Simulation summary

DD-PBE0 on HSE06 geometries predicts that vanadium on the silicon site in 3C-silicon carbide (3C polytype, charge 0, spin 1/2, about D2d symmetry, nucleus: Si with 4 C at 1.89 Å, 4.36 Å from the atom with the most spin, mean of 4 alike) has a local spin population from Voronoi analysis of 0.000 electrons. ωB97X-D3(BJ) gives the gas-phase reaction WO(OH)3F + H2O → WO(OH)4 + HF a W–F interatomic distance for the bond that reacts in the first reactant of 1.91 angstrom, a first-reactant Mayer bond order for the W–F bond that undergoes reaction of 0.87, a Hirshfeld partial charge on the W atom of the first reactant of 0.91 e, a R_H–O (reacting bond in reactant 2) of 0.96 angstrom and a MBO(H–O) for the reacting bond in the second reactant of 1.00. ωB97M-V/SMD//B3LYP-D4 predicts that the breaking of the Ta-O bond in a cluster model of Ta2O5, TaO(OH)2-OTaO(OH)2, on reaction with H3PO4 in the aqueous phase (2 further explicit waters, etchant at 1 mol/L, a path on which the metal first binds the new group) (remark: this method missed its lab check; a lower path may exist; the metal has fewer neighbors than in many solids, so may react far more easily than its film; the metal may hold too few waters; ωB97M-V's barriers on metals are below measured ones; forms with a further bridge, which can be much lower, were left out) has a ΔG‡(25 °C, largest rise from reactants or any earlier minimum) of 69.4 kJ/mol and a log₁₀(k_TST/s⁻¹) per bond (25 °C, [etchant] = 1 M) of 0.6. LAK on r²SCAN geometries gives a Zn atom (neighbours O at 2.03, 2.04, 2.18 and 2.44 Å; H at 1.63 Å; nearest metal Zn at 3.00 Å; 1.63 Å from the defect) at two interstitial H from a split H2 (charge 0; as one H on metal and a hydroxyl; the metals nearest to either H are Zn at 1.6 Å, Zn at 2.3 Å, Zn at 2.4 Å, Zn at 2.4 Å and Zn at 2.6 Å) in indium zinc oxide (amorphous, 1 In per 3 Zn) (remark: such values missed their lab check; a learned potential made the glass) a C_Q (e²qQ/h) of ⁶⁷Zn of -26.9 MHz and a quadrupole asymmetry parameter η of 0.86. r²SCAN+rVV10 gives a surface Hf atom (bonded to 6 O, and to O of the adsorbate; 2.0 Å below the adsorbate-free surface's top heavy atom) beside intact adsorbed MeOH on hydroxylated m-HfO2(-111) with 2.3 terminal OH, 2.3 bridging OH and 2.3 H2O per nm² (coverage 0.76 per nm²) a shortest Hf–O bond length of 2.03 angstrom, a distance from Hf to its farthest bonded O neighbor of 2.26 angstrom and a Hf–O bond length to the adsorbate of 2.31 angstrom. HISS gives C on Al's site in alpha-Al2O3 (R-3c) (net spin 1 μB at charge -2 and 2 μB at charge -3) (remark: one charge is never the lowest (negative U); the spin is unsure) a ΔQ (-2/-3) of 2.25 amu^½ Å and a largest single-atom relaxation between charge states -2 and -3 of 0.36 angstrom. rev-vdW-DF2 gives NO on P's site in free-standing monolayer phosphorene (remark: such values missed their lab check) an acceptor level (-/0) above Ev of 1.48 eV, an acceptor level (-/0) below Ec of -0.70 eV and an absolute (0/-1) transition level (vacuum level = 0) of -3.68 eV. DFT-r2SCAN predicts that a Ga atom (with a share of the trapped electrons; neighbours O at 1.84, 1.84 and 1.87 Å; nearest metal Ga at 2.40 Å; 1.68 Å from the defect) at an O vacancy (charge 0; the missing O was bonded to 2 Ga and 1 Zn; nearest metals Ga at 1.6 Å, Ga at 1.7 Å, Zn at 2.6 Å, Ga at 3.0 Å and Ga at 3.3 Å) in amorphous Ga-Zn oxide (Ga:Zn = 5:1) (remark: a learned potential made the glass) has an excess s-electron population in the atomic sphere over that of the same atom in the absence of the defect of 0.08. HSE06 on r²SCAN geometries gives an O atom (bonded to 2 In and 1 Zn; 2.95 Å from the defect) at an O vacancy holding two H (charge +2; as one H on metal and a hydroxyl; the missing O was bonded to 2 In and 1 Ga; nearest metals Ga at 1.8 Å, In at 2.3 Å, In at 2.4 Å, Zn at 3.4 Å and Zn at 3.7 Å) in a-InGaZnO (In:Ga:Zn = 5:1:6) (remark: such values missed their lab check; a learned potential made the glass; the sign means little, as η is near 1) a ¹⁷O NMR quadrupolar coupling parameter C_Q of 4.77 MHz. DFT-r2SCAN predicts that the 14 O atoms (those within 4 Å of the defect) at an O vacancy holding one H (charge +1; as H on metal; the missing O was bonded to 2 In and 2 Ga; nearest metals Ga at 2.1 Å, In at 2.2 Å, Ga at 2.4 Å, In at 2.9 Å and In at 3.4 Å) in amorphous In-Ga oxide (In:Ga = 1:1) (remark: not checked against measurements; a learned potential made the glass; the structure isn't a minimum in HSE06; without the cell's charged background, about 0.2 eV higher per unit of positive charge) has an average initial-state O 1s core-level binding energy shift relative to the same atoms in the defect-free structure of 0.28 eV. HSE06 on r²SCAN+rVV10 geometries gives Ca-W co-doped m-HfO2 (P21/c), 6.25 cat% Ca and 6.25 cat% W (stress-free, one quasi-random Hf28Ca2W2O64 cell) (remark: not checked against measurements) an energy referenced to the polar Pca21 structure of -55.8 meV per formula unit. RPBE on r²SCAN+rVV10 geometries predicts that Y adatom on free-standing O-doped 1H-WS2 monolayer (one upper-face S replaced by O) (remark: the same calculation in r2SCAN+rVV10 missed its lab check) has a binding energy at the most stable site, relative to the free atom (positive = bound) of 2.25 eV, a transition-state energy for penetration relative to the free atom of 3.94 eV, a ΔE at the most stable site, relative to an adatom on the defect-free sheet of -1.01 eV and an energy difference between the penetration transition state and an adatom on the pristine sheet, positive if the transition state is higher of 5.17 eV. HSE06 on r²SCAN+rVV10 geometries gives polar orthorhombic (Pca21) Hf0.5Zr0.5O2 with Ba on 3.12% of the cation sites and compensating vacancies on 1.56% of the O sites ((001) film at +2% biaxial strain, one quasi-random Zr16Hf15BaO63 cell, lowest unconstrained path found for polarization reversal in 32 formula units) a computed bandgap energy (at the transition state) of 5.16 eV. r²SCAN with HSE06 band edges gives palladium on the zinc site in ordered Mg0.25Zn0.75Se (#215) (an ordered alloy, in the growth that favours it most, with chemical potentials relative to the elements of -0.17 eV for Pd and -1.09 eV for Zn) (remark: an unsure finite-size correction; not checked against measurements) a defect formation energy at the valence band maximum (q = +3) of 1.87 eV. RPBE predicts that diffusion of Al along the Σ9 (221)[1-10] symmetric tilt grain boundary of fcc Cu (remark: the same calculation in r2SCAN missed its lab check) has a segregation energy from the energetically most favorable site in bulk copper (negative if exothermic) of -0.01 eV. DFT-r2SCAN predicts that the F-43m ZnTe host with arsenic incorporated at 3.12% of the tellurium lattice positions (5.6×10²⁰ cm⁻³) (periodic array of neutral dopants, at the undoped r2SCAN+rVV10 lattice, no spin-orbit coupling) (remark: not checked against measurements) has an energy of the L-point electron valley measured from the conduction-band edge, without doping of 0.355 eV and a doping-induced shift of the L valley relative to the conduction band edge of 0.021 eV.